| Crystal | Case | Method | Remark | Energy of the +3/+1 transition level relative to the valence-band edge of GaN [eV] |
|---|---|---|---|---|
| vacant N site near the boundary between SiO2 and GaN(1-100) | 1.8 Å into the GaN from interface 2, site bonded to 4 Ga | HISS | one site in one model; the defect moves or rebonds away from this site; a charge may be bound only by the small cell; the same calculation in HSE06 missed its lab check | 1.46 |